AcNiSb (No. 194) / hybrid DFT (HSE06) / calculated band gap with SOC 0.00 eV
ZnInGa<sub>4</sub> (No. 12) / DFT (r2SCAN) / interband ε<sub>2</sub> at 3 eV 9.5 / interband ε<sub>2</sub> at 5 eV 1.9
LiSrWF<sub>8</sub> (No. 82) / r²SCAN+U / shortest Li–F bond length 1.89 Å / shortest W–F bond length 1.97 Å / shortest Sr–F bond length 2.45 Å
SrY2Ge2 (P4/mbm) / DFT (r2SCAN) / small-sphere absorption in water over the 400–700 nm range 14 μm²/μm³ / small-sphere absorption in water over the 700–1350 nm range 4.8 μm²/μm³
FeAuSb<sub>4</sub> (No. 14) / DFT (r2SCAN) / N_3d(E<sub>F</sub>) of Fe in states/(eV·Fe atom) 0.83 / N_5d(E<sub>F</sub>) of Au in states/(eV·Au atom) 0.070 / N_5s(E<sub>F</sub>) of Sb in states/(eV·Sb atom) 0.025 / N_5p(E<sub>F</sub>) of Sb in states/(eV·Sb atom) 0.31
Rb5ZnO2Te (P4/mmm) / r²SCAN+rVV10 / formation energy per atom -1.21 eV atom⁻¹
Sr<sub>2</sub>CoGaO<sub>5</sub> (No. 36) / r²SCAN+U / electron m* (∥ a) 8.7 m_0
CeY2UO8 (Pmmm) / r²SCAN shifted to the HSE06 gap / optical absorption edge at 1 μm⁻¹ (direct transitions only) 3.59 eV / calculated offset of the absorption onset above the band gap 0.74 eV / optical absorption edge at 10 μm⁻¹ (direct transitions only) 3.75 eV / absorption coefficient at 589 nm from direct transitions 0.00 per μm / photovoltaic efficiency limit of a 0.5 μm film from direct optical transitions 1.4 %
Ca<sub>5</sub>Mg<sub>4</sub>Rh<sub>4</sub> (No. 87) / DFT (r2SCAN) / intensity reflection coefficient at 450 nm 56 % / intensity reflection coefficient at 550 nm 57 % / intensity reflection coefficient at 633 nm 59 % / intensity reflection coefficient at 650 nm 59 %
Na<sub>2</sub>YWO<sub>4</sub>(PO<sub>4</sub>) (No. 73) / DFT (r2SCAN) / electron effective mass m<sub>n</sub>* (density of states) 4.4 m_0 / effective density of states in the conduction band at 300 K 2.3e+20 per cm³ / E<sub>CB2</sub> − E<sub>CB1</sub> 0.00 eV / m<sub>h</sub>* 14 m_0 / m*<sub>DOS</sub>,h 14 m_0 / valence-band effective DOS at 300 K 1.3e+21 per cm³
Ag7Zn2Ga3 (P2/m) / DFT (r2SCAN) / Zn-site V<sub>zz</sub> -3.52 ×10²¹ V/m² / asymmetry parameter of the electric field gradient at Zn 0.24 / magnitude of the Zn quadrupole coupling constant 10.4 MHz / highest NQR transition frequency for Zn 3.08 MHz
Ca<sub>3</sub>Sn<sub>2</sub> (No. 96) / DFT (r2SCAN) / formation energy per atom -0.73 eV atom⁻¹
Ca<sub>2</sub>MnPuO<sub>6</sub> (No. 148) / r²SCAN+U / occupation n_2p per O atom 5.0 / centroid of the occupied O 2p PDOS (E<sub>VBM</sub> = 0) -3.03 eV
C<sub>12</sub>H<sub>22</sub>BN (No. 4) / r²SCAN+rVV10 / shortest C–H bond length 1.09 Å / shortest H–B bond length 1.22 Å / shortest C–N bond length 1.50 Å / nearest-neighbour spacing d(C–C) 1.51 Å
ErPtGe2 (Immm) / DFT (r2SCAN) / formation energy per atom -0.91 eV atom⁻¹
La<sub>4</sub>SnAsS<sub>2</sub> (No. 10) / r²SCAN+rVV10 / resistivity–mean free path product along the worst axis 30.7 ×10⁻¹⁶ Ω m²
Pd<sub>2</sub>Ag<sub>2</sub>Au<sub>7</sub> (No. 71) / DFT (r2SCAN) / color coordinate L* 81 / CIELAB a* -1 / CIE 1976 b* coordinate 6 / CIELAB chroma C* 6
La<sub>2</sub>OTe<sub>2</sub> (No. 72) / r²SCAN+rVV10 / average electron effective mass 0.39 m_0
CrCuGa<sub>2</sub> (No. 123) / DFT (r2SCAN) / unscreened intraband plasma energy 4.27 eV / lowest volume plasmon energy E<sub>p</sub> 15.30 eV / solar absorptivity of the opaque material 44 % / fraction of daylight transmitted by a 10-nm-thick film 15 % / mean imaginary dielectric constant ε₂ due to interband transitions at wavelengths of 800 to 2500 nm 25
Mg<sub>3</sub>Ru<sub>2</sub> (No. 213) / DFT (r2SCAN) / small-sphere absorption in water over the 400–700 nm range 11 μm²/μm³ / small-sphere absorption in water over the 700–1350 nm range 3.9 μm²/μm³
TiTaS3 (P21/m) / DFT (r2SCAN) / mean Bader atomic volume of titanium 9.5 Å³ / mean Bader atomic volume of tantalum 12.8 Å³ / mean Bader atomic volume of sulfur 22.1 Å³
Sr<sub>2</sub>Pd<sub>4</sub>In<sub>3</sub>Sb (No. 115) / DFT (r2SCAN) / mean atoms-in-molecules (AIM) charge on Sr 1.44 e / mean atoms-in-molecules (AIM) charge on Pd -0.88 e / mean atoms-in-molecules (AIM) charge on In 0.27 e / mean atoms-in-molecules (AIM) charge on Sb -0.18 e
BiSbTe (No. 62) / r²SCAN+rVV10 / N_6s(E<sub>F</sub>) of Bi in states/(eV·Bi atom) 0.001 / N_6p(E<sub>F</sub>) of Bi in states/(eV·Bi atom) 0.014 / N_5s(E<sub>F</sub>) of Sb in states/(eV·Sb atom) 0.003 / N_5p(E<sub>F</sub>) of Sb in states/(eV·Sb atom) 0.023 / N_5s(E<sub>F</sub>) of Te in states/(eV·Te atom) 0.001 / N_5p(E<sub>F</sub>) of Te in states/(eV·Te atom) 0.014
C<sub>4</sub>H<sub>10</sub>Cl<sub>2</sub>S<sub>2</sub>Zn (No. 14) / hybrid DFT (HSE06) / calculated min. direct gap 6.10 eV / calculated band gap with SOC 6.05 eV
C<sub>22</sub>H<sub>28</sub>F<sub>2</sub>O<sub>9</sub> (No. 5) / r²SCAN+rVV10 / shear modulus G 5.6 GPa / Young's modulus of elasticity 15.0 GPa / negative ratio of transverse to axial strain 0.33 / ρ 1.45 g/cc / B 13.1 GPa / universal anisotropy index A^U 1.1
Zr<sub>2</sub>AsP (No. 194) / DFT (r2SCAN) / shear modulus G 82.3 GPa / Young's modulus of elasticity 205 GPa / negative ratio of transverse to axial strain 0.25 / ρ 6.15 g/cc / B 135 GPa / universal anisotropy index A^U 0.57
Li<sub>5</sub>PaO<sub>5</sub> (No. 12) / DFT (r2SCAN) / hole effective mass at 3° from the c axis 1.2 m_0 / effective hole mass along a direction tilted 3° from the normal to the b–c plane 2.5 m_0 / m<sub>h</sub>* (∥ b) 5.7 m_0
Y<sub>3</sub>Ru<sub>2</sub>Ge<sub>7</sub> (No. 65) / DFT (r2SCAN) / plasma frequency 3.55 eV / root-mean-square Fermi velocity 5.16 ×10⁵ m/s / figure of merit ρ<sub>0λ</sub> 21.6 ×10⁻¹⁶ Ω m² / plasma frequency along the direction where it is lowest 2.08 eV / maximum Drude plasma frequency 4.37 eV / ρλ along the most favorable axis 14.5 ×10⁻¹⁶ Ω m²
SrAu<sub>2</sub>InGa (No. 119) / DFT (r2SCAN) / real part of the dielectric function at 633 nm -14 / imaginary part of the dielectric constant at a wavelength of 633 nm 17
RbNa<sub>2</sub>LiI<sub>4</sub> (No. 63) / r²SCAN+rVV10 / formation energy per atom -1.50 eV atom⁻¹
Ca<sub>3</sub>Cu<sub>2</sub>Ag<sub>4</sub> (No. 12) / DFT (r2SCAN) / real part of the dielectric function at 633 nm -10 / imaginary part of the dielectric constant at a wavelength of 633 nm 14
Sr<sub>3</sub>PdAs<sub>2</sub> (No. 62) / r²SCAN+rVV10 shifted to the HSE06 gap / n(0) 3.31 / clamped-ion dielectric permittivity ε(∞) 10.9 / index of refraction n for 589 nm light 3.59 / long-wavelength refractive-index anisotropy 0.321 / refractive-index anisotropy at 589 nm 0.291 / optical absorption edge at 1 μm⁻¹ (direct transitions only) 0.60 eV